Simulation summary

Calculations on the ligand transfer F* + HI → I* + HF, which hands I to a top Sc atom (originally bonded to 5 F) on ScF3(100) at its fivefold site (1.62 nm² cell) with rev-vdW-DF2//r2SCAN+rVV10 (remark: not checked against measurements) yield an energy of the deepest well located, relative to the separated reactants of -1.08 eV and a ΔE_reaction, most strongly bound state found to noninteracting products of 1.22 eV.